First-principles data

We ran GGA-PBEsol on the O interstitial at the asymmetric Σ75 (3 -4 0)/(2 -11 10) GB (θ = 52.2°) in CsCl-structured NiAl (site no. 73 of 141 in order of increasing energy from a machine-learning potential, 0.81 solutes per nm²) (remark: not checked against measurements; it moved off that site as it relaxed; may depend on the cell's size) and found that its energy of segregation from the most favourable site in bulk NiAl (negative if exothermic) is -1.33 eV. We ran r²SCAN on an O atom (bonded to 4 Zn; 3.26 Å from the defect) at an O vacancy (charge 0; the missing O was bonded to 2 Ga and 2 Zn; nearest metals Zn at 1.7 Å, Ga at 1.8 Å, Ga at 1.8 Å, Zn at 2.6 Å and Zn at 3.1 Å) in amorphous Ga-Zn-O with Ga:Zn = 1:1 (remark: such values missed their lab check; a learned potential made the glass) and found that its ¹⁷O C_Q is 1.59 MHz and its electric field gradient asymmetry parameter is 0.53. We ran ωB97X-D3(BJ) on gaseous TaF5(NCMe) (name: (acetonitrile)pentafluorotantalum) and found that its Hirshfeld charge of the tantalum atom is 0.88 e, its lowest net atomic charge on F from Hirshfeld population analysis is -0.24 e, its Hirshfeld charge of the most positive fluorine atom is -0.20 e and its Hirshfeld charge on the acetonitrile ligand is 0.29 e. We ran r2SCAN on r2SCAN+rVV10 geometries on reacted Zr(NMe2)4 (split into C8H23N4Zr (on W) and H (on W)) on bare W(110) slab (surface coverage 0.88 nm⁻²) (remark: other products may be lower) and found that its surface work function in the presence of the adsorbate is 3.17 eV. When O replacing Ge in zinc-blende Ge$_{0.5}$Si$_{0.5}$ (ordered structure, neutral defect, O relaxed off-site, resembling an interstitial–vacancy pair, defect concentration 1×10²⁰ cm⁻³) is calculated with PBEsol (partly with r2SCAN force constants) + T-matrix and Boltzmann transport (remark: the same calculation in r2SCAN missed its lab check; from a small supercell, whose images affect the defect strongly; the real, disordered material conducts heat much less well; sensitive to a small gap between the defect's levels), the mean phonon-defect scattering rate at 0.5 THz (mass perturbation only) is 0.0071 ns⁻¹, the mean phonon-defect scattering rate at 1 THz (mass perturbation only) is 0.11 ns⁻¹, the mean phonon-defect scattering rate at 1.5 THz (mass perturbation only) is 0.60 ns⁻¹, the mean phonon-defect scattering rate at 2 THz (mass perturbation only) is 2.3 ns⁻¹, the mean phonon-defect scattering rate at 3 THz (mass perturbation only) is 24 ns⁻¹ and the mean phonon-defect scattering rate at 4 THz (mass perturbation only) is 58 ns⁻¹. When the gas-phase reaction RhCl(PF3)2 + H2 → RhH(PF3)2 + HCl is calculated with ωB97M-V, the absolute wavenumber of the transition state's imaginary normal mode is 178 cm⁻¹, the TS H-H distance (bond cleaved) is 1.477 angstrom, the interatomic distance between rhodium and chlorine in the transition state, for the bond that breaks is 2.485 angstrom, the d(Cl-H) of the forming bond in the transition state is 1.388 angstrom and the d(Rh-H) of the forming bond in the transition state is 1.636 angstrom. We ran r2SCAN-D4//ωB97X-D3(BJ) on the AlH$_2$⁻ + NH$_3$ channel of dissociative attachment to AlH$_2$(NH$_3$) in the gas phase (remark: not checked against measurements) and found that its thermodynamic threshold energy at 0 K is 0.10 eV. When Li on Si's site in 4H-SiC (space group P63mc) (on the 2a site with 4 C neighbours at a mean 1.88 Å, in the growth that favours it most, with chemical potentials relative to the elements of -0.17 eV for Li and -0.58 eV for Si) is calculated with r2SCAN with HSE06 band edges (remark: an unsure finite-size correction; not checked against measurements), the ΔE$_f$(q = -3) with the Fermi energy at the VBM is 10.30 eV. We ran r2SCAN+rVV10//rev-vdW-DF2 on the reaction BH* → B* + H* on Mo(110) (remark: the same calculation in rev-vdW-DF2 missed its lab check) and found that its intrinsic activation energy of the surface step, from the adsorbed reactant is 0.39 eV. When the gas-phase ion-pair formation e⁻ + AlMe2(NHMe) → AlMe2⁻ + NHMe⁺ (rearranged) + e⁻ is calculated with B2GP-PLYP-D3(BJ)//ωB97X-D3(BJ) (remark: not checked against measurements), the thermodynamic threshold energy at 0 K is 9.48 eV. When the band of the O-H stretch of weakly hydrogen-bonded OH bonded to Si (2 modes per cell) on amorphous SiO$_2$ with surface trimethylsilyloxy (2.1 nm⁻²) and OH (2.1 nm⁻²) species (in-plane cell area of 1.5 nm²) is calculated with r2SCAN+rVV10 (remark: such values missed their lab check in r2SCAN+rVV10; one small patch, and a learned potential made the glass; rough for a hydrogen-bonded group), the band position with Morse anharmonic correction is 3532 cm⁻¹. When Ni replacing C in CMo$_2$ (space group Pbcn, no. 60) is calculated with r²SCAN, the Bader charge on Ni is -0.98 e, the local magnetic moment on Ni is 0.0 μ_B, the defect relaxation volume is 9.5 Å^3 and the minimum Ni-Mo distance is 2.27 angstrom. When the reaction Ru(C2H5)Cp(CO)2* → Ru(C2H5)(CO)2* + (Cp)* on Ru(10-15) is calculated with optB88-vdW//rev-vdW-DF2 (remark: the same calculation in rev-vdW-DF2 missed its lab check; an earlier saddle may be higher; only an estimate, as no saddle converged), the intrinsic activation energy of the surface step, from the adsorbed reactant is 0.59 eV and the transition-state energy referenced to the vapor-phase reactant is -2.75 eV. When the gas-phase dissociative ionization e⁻ + RhCp(CO)(PF3) → RhCp(PF3) + CO⁺ + 2 e⁻ is calculated with PBE0-D3(BJ)//ωB97X-D3(BJ) (remark: not checked against measurements; a ground state's spin is unsure), the thermodynamic threshold energy at 0 K is 16.52 eV. We ran PBE0-D3(BJ)//ωB97X-D3(BJ) on F⁻ formation from gaseous TeOF by electron-induced ion-pair dissociation, leaving TeO⁺ (remark: not checked against measurements) and found that its thermodynamic threshold energy at 0 K is 9.82 eV. We ran B2GP-PLYP-D3(BJ)//ωB97X-D3(BJ) on the gas-phase dissociative electron attachment e⁻ + V(O)Me2 → V(O)Me⁻ + CH3 (remark: not checked against measurements) and found that its thermodynamic threshold energy at 0 K is 1.50 eV. When an O atom (neighbours Zn at 1.99 Å (which has 4 O), In at 2.14 Å (6 O), In at 2.23 Å (6 O), In at 2.35 Å (6 O)) in amorphous InGaZnO_x (In/Ga/Zn molar ratio 3/1/1) (sample 2, generated by quenching, no defect introduced, smeared by 1 eV, energy axis anchored to the peak position measured for ZnO) is calculated with r2SCAN with half a core hole (remark: such values missed their lab check; a learned potential made the glass), the O K-edge onset energy (σ = 0.25 Mb) is 531.60 eV, the O K-edge absorption centroid position in the 528–548 eV window is 538.38 eV, the oxygen K-edge absorption peak energy (1st of 3 peaks) is 533.4 eV, the hν at the 2nd of 3 O K-edge absorption maxima is 537.2 eV and the energy of the 3rd of 3 peaks in the O K-edge XAS spectrum is 539.4 eV. When NiSi$_2$ (space group Fm-3m, no. 225) (exactly stoichiometric) is calculated with PBEsol + transition-state theory with r2SCAN vibrations (remark: the same calculation in r2SCAN missed its lab check on diffusion in compounds; which defect holds an off-stoichiometry is unsure; leaves out a mechanism that could be faster), the diffusion activation energy Q of Ni for net transport, not tracer diffusion, at 300 °C is 2.99 eV, the log₁₀ of the Ni diffusivity for net mass transport (not the tracer diffusivity) in cm²/s at 100 °C is -39.1, the log₁₀ of the Ni diffusivity for net mass transport (not the tracer diffusivity) in cm²/s at 300 °C is -25.1 and the log₁₀ of the Ni diffusivity for net mass transport (not the tracer diffusivity) in cm²/s at 400 °C is -21.2. When an O atom (bonded to 3 In; 3.41 Å from the defect) at an O vacancy holding two H (charge 0; as two H on metals; the missing O was bonded to 2 Ga and 1 Zn; nearest metals Ga at 1.9 Å, Zn at 2.1 Å, Ga at 2.5 Å, Ga at 3.1 Å and Zn at 3.4 Å) in amorphous form of InGaZnO$_4$ is calculated with HSE06 on r2SCAN geometries (remark: such values missed their lab check; a learned potential made the glass), the ¹⁷O C_Q is 5.08 MHz. When a Ga atom (bonded to 4 O; 3.78 Å from the defect) at interstitial H (charge +1; as a hydroxyl; nearest metals In at 2.6 Å, In at 2.7 Å, In at 2.7 Å, Zn at 2.9 Å and Ga at 3.0 Å) in amorphous InGaZnO_x (In/Ga/Zn molar ratio 3/1/2) is calculated with HSE06 on r2SCAN geometries (remark: such values missed their lab check; a learned potential made the glass; the structure isn't a minimum in HSE06), the ⁷¹Ga quadrupolar coupling constant C_Q is 22.0 MHz. We ran ωB97M-V/SMD//B3LYP-D4 on the second transition state in the aqueous cleavage of the Si-O bond of SiF3-OPO(OH)2 (a cluster model of phosphosilicate glass) by HF2⁻ (3 further explicit waters, etchant at 1 mol/L, associative path; at this point: 2 H transfers) and found that its Wiberg index of the scissile Si–O bond to the leaving group is 0.64, its IAO charge on the central Si atom is 2.04 e and its leaving-oxygen IAO charge is -0.99 e. We ran transition-state theory on r2SCAN+rVV10 on the reaction Si-H* + Mo(NMe2)4 → Si-Mo(NMe2)3* + HNMe2 (Mo(NMe2)4 = tetrakis(dimethylamido)molybdenum) on H-terminated Si(100)-(2×1), one H per surface dimer atom (1.18 nm² supercell, gas pressure 10 Pa) (remark: this method missed its lab check on sticking probabilities; a higher saddle may lie on the way) and found that its log10 of the fraction of impinging molecules that react at 250 °C is -5.8. We ran r2SCAN+rVV10 on BF$_3$ on a fluorinated rutile TiO$_2$(110) slab with 5.2 terminal and 5.2 bridging F per square nanometre (not dissociated, surface concentration 0.87E14 cm-2) (remark: the surface is metastable, as it has a lower form) and found that its surface preparation energy (distortion to the adsorption geometry) is 0.02 eV, its ΔE$_{def}$ of the adsorbate is 0.02 eV, its interaction energy of the strained adsorbate and surface in the distortion/interaction analysis is -0.38 eV, its dispersion component of the adsorption energy from the nonlocal correlation functional is -0.16 eV, its zero-point vibrational energy difference upon adsorption is 0.02 eV and its highest normal-mode wavenumber of the adsorbate in the harmonic approximation is 1459 cm⁻¹. When breakdown of Ti(NH$_2$)(HI)I$_2$ already adsorbed on N/Ti-terminated TiN(100) into Ti(NH$_2$)I$_2$* and HI* is calculated with optB88-vdW//rev-vdW-DF2 (remark: this method puts whole depositions too far uphill; a bond is so stretched that an adsorbate may be little more than its pieces), the reaction energy relative to isolated adsorbed species, without coadsorbate interactions is 0.12 eV. We ran r2SCAN with a full core hole on an O atom (neighbours Ga at 1.81 Å (which has 4 O), Zn at 1.93 Å (4 O), In at 2.09 Å (5 O)) in amorphous InGaZnO_x (In/Ga/Zn molar ratio 1/3/2) (sample 4, generated by quenching, no defect introduced, smeared by 1 eV, energy axis anchored to the peak position measured for ZnO) (remark: not checked against measurements; a learned potential made the glass) and found that its O K-edge absorption intensity at the top of peak 1 of 4 (as a cross section) is 1.04 Mb, its absolute height of the 2nd of 4 peaks in the oxygen K-edge absorption spectrum is 0.60 Mb, its O K-edge XANES peak cross-section (peak 3 of 4) is 0.50 Mb and its peak absorption cross section σ$_{peak}$ at the oxygen K edge (4th peak out of 4) is 0.45 Mb. When the dissociative (e, 2e) ionisation of an isolated In(allyl) molecule into a singly charged indium cation and neutral allyl is calculated with ωB97M-V//ωB97X-D3(BJ) (remark: not checked against measurements; a structure keeps a stray imaginary mode), the thermodynamic threshold energy at 0 K is 7.64 eV. We ran ωB97X-D3(BJ) on the gas-phase proton-transfer reaction SiCl$_4$ + CH$_3$OH → SiCl$_3$OCH$_3$ + HCl and found that its ΔS$_r$(T = 298 K, P = 1 bar) is 0.6 J/(mol K) and its zero-point vibrational energy contribution to the heat of reaction is -8.6 kJ mol⁻¹. We ran ωB97M-V//ωB97X-D3(BJ) on the gas-phase dissociative ionization e⁻ + GeMeCl2 → GeMeCl⁺ + Cl + 2 e⁻ (remark: not checked against measurements) and found that its thermodynamic threshold energy at 0 K is 11.35 eV. When low-k OSG Si-O scission by HF$_2$⁻(aq) with NH$_4$⁺(aq) (cluster model Si(CH$_3$)(OH)$_2$-OSiH$_3$) (with 3 extra water molecules treated explicitly, 1 mol L⁻¹ preassembled etchant, via an associative pathway) is calculated with ωB97M-V/SMD//B3LYP-D4 (remark: this method missed its lab check), the Gibbs free energy of the reactant complex relative to the separated reactants at 25 °C is 25.0 kJ mol⁻¹, the G$_{rel}$ of the 1st TS (forming Si–F bond, 25 °C, zero at separated reactants) is 73.3 kJ mol⁻¹, the ΔG(separated reactants → intermediate adduct) at 25 °C is 50.4 kJ mol⁻¹, the ΔG(TS2, Si–O cleavage + H transfer) vs. separated reactants at 25 °C is 58.8 kJ mol⁻¹ and the G(product complex) − G(separated reactants) at 25 °C is 6.6 kJ mol⁻¹. We ran r2SCAN-D4//ωB97X-D3(BJ) on the gas-phase dissociative electron attachment e⁻ + HfCp2H → HfCp2⁻ + H (remark: not checked against measurements) and found that its thermodynamic threshold energy at 0 K is 2.90 eV. When Ca$_3$Ti$_2$O$_7$ in the Ruddlesden-Popper structure ((001) film at -2% biaxial strain, space group Cmc21, the ideal Ruddlesden-Popper cell's axes a ≤ b) is calculated with LDA (remark: not checked against measurements), the a-axis length is 3.711 angstrom, the cell length b is 3.711 angstrom, the c is 19.477 angstrom, the volume per f.u. is 134.10 Å^3 and the average M–X–M angle between connected octahedra is 154.2 degrees. When anti-site disordering in AlIr (space group Pm-3m, no. 221) (long-range order parameter S = 0.00, with 1 fully ordered and 0 fully disordered) is calculated with r2SCAN on PBEsol geometries (remark: the lattice partly rebuilt itself on relaxing; a cell changed shape, which a film might not allow), the N(E$_F$) is 0.42 states/(eV atom) and the ΔE per atom with respect to the ideal crystal is 0.472 eV per atom.